First-principles data

Formula; Space group; System; Functional; Remark; Result
Ga₆P₂As₃Sb; P3m1; -; r2SCAN+D3(BJ); doubtful: it includes the strain energy of another functional's geometry; E_f -0.38 eV/atom
Ca₂AsPS₆; R3; -; r2SCAN+D3(BJ); -; volume 24.2 Å3/atom
PtCa₂Se; R3̄m; -; r2SCAN; without LO-TO splitting; ω_max(Γ) 255 cm^-1
ZrHf3C4; Pmmm; -; HSE06; -; volume 12.6 Å3/atom
AlTiSb; P4/nmm; -; r2SCAN+SOC; -; E_f -0.31 eV/atom
CdLu; R3̄m; -; PBEsol; -; DOS within ~0.4 eV of EF 0.773 states/eV per atom
Mo₂SnS₅Se; Cm; -3% biaxial strain in the (001) plane; r2SCAN+rVV10; -; mean in-plane stress (negative in compression) -3.511 GPa
Zn₄PbS₂Se₃; R3m; -; HISS; -; electron effective mass m* 0.89 m_e
Y₂CBr₂; R3̄m; -; r2SCAN+D3(BJ); -; volume 23.6 Å3/atom
Be3CdSeTe3; R3m; on the lattice of Be3ZnSeTe3; PBEsol; -; calculated band gap 0.74 eV
Ga₃In₄P₃As₄; R3m; -1.5% uniaxial strain along [0001]; PBEsol; without LO-TO splitting; ω_max(Γ) 360 cm^-1
Ru₂SrO₆; P3̄1m; +0.8% biaxial strain in the (10-10) plane; PET-MAD-S 1.6 (machine-learned potential); -; softest optical mode frequency at q = 0 (negative if unstable) 110.5 cm^-1